{"formula": "low-density a-InGaZnO4 (ρ = 5.24 g/cm³)", "case": "O atom (bonded to 1 In and 2 Ga; 2.79 Å from the defect) at interstitial H (charge -1; as H on metal; nearest metals Ga at 1.5 Å, Ga at 2.8 Å, Zn at 3.0 Å, Ga at 3.1 Å and Zn at 3.7 Å)", "xc": "LAK on r²SCAN geometries", "remark": "such values missed their lab check; a learned potential made the glass; usually not the lowest form at this charge; the sign means little, as η is near 1", "nuclear quadrupole coupling constant C_Q of ¹⁷O [MHz]": -4.49}